DFT results

- Hf2ZrTiN4 (R-3m), (11-20) surface, 4.7 Å film: r²SCAN+rVV10 electronic density of states near the Fermi level (within about 0.2 eV) 0.605 states/eV per atom
- Sr3PtGa3Ge2 (P31m, trigonal), neutral Pt-on-Ga antisite defect (Pt_Ga), 27 atoms/cell: r²SCAN+rVV10 electronic density of states near the Fermi level (within about 0.4 eV) 0.412 states/eV per atom